Simulation summary

- Pt-Au-Ga compound Pt₃Au₂Ga₂ (space group #166): BEEF-vdW mean atomic volume 17.4 Å³ per atom
- Ga₂Al₂B₃As₇ (space group #160), pressurized to 5 GPa: DFT (r2SCAN) mean atomic volume 17.9 Å³ per atom
- CsMnVF₆ (cesium manganese vanadium fluoride) (space group #162): SevenNet-0 (machine-learned potential) mean atomic volume 20.3 Å³ per atom
- Pd₆InGe (palladium indium germanide) (space group #69): BEEF-vdW mean atomic volume 16.3 Å³ per atom
- Ni-Al compound NiAl₃ (space group #47): EAM (force field) mean atomic volume 13.9 Å³ per atom
- TaV₂Ge₂ (tantalum vanadium germanide) (space group #127): optPBE-vdW mean atomic volume 15.2 Å³ per atom
- NpI₃ (neptunium iodide) (space group #176): HISS mean atomic volume 38.7 Å³ per atom
- Mg-Sc-Ru compound MgSc₂Ru (space group #123): vdW-DF3-opt2 mean atomic volume 19.8 Å³ per atom
- Nb3Si5C8 (space group P3m1), -1.2% uniaxial strain along [1-100]: DFT (PBEsol) mean atomic volume 11.7 Å³ per atom
- Pd₂PtCd₂O₈ (palladium platinum cadmium oxide) (space group #12): SevenNet-l3i5 (machine-learned potential) mean atomic volume 13.5 Å³ per atom
- Ag₂CdSnTeS₂Se (space group #8), +2.4% uniaxial strain parallel to [010]: DFT (r2SCAN) mean atomic volume 27.7 Å³ per atom
- CoCu3Al8 (space group C222): MACE-MPA-0 (machine-learned potential) mean atomic volume 14.6 Å³ per atom
- Y6ScInN8 (space group P2/m), -1.6% uniaxial strain along [100]: PET-OMat-S (machine-learned potential) mean atomic volume 14.0 Å³ per atom
- elpasolite Cs₂KGaF₆, +2% uniaxial strain parallel to [001]: DFT (PBEsol) mean atomic volume 18.1 Å³ per atom
- KAlTe₂ (potassium aluminum telluride) (space group #84), biaxial ε∥ = +1.5%, (001) plane: MACE-MPA-0+D3(BJ) (machine-learned potential) mean atomic volume 46.4 Å³ per atom
- ordered NiGe₀.₅Si₀.₅ (space group #129), biaxial ε∥ = +3%, (001) plane: PET-OMat-S (machine-learned potential) mean atomic volume 12.9 Å³ per atom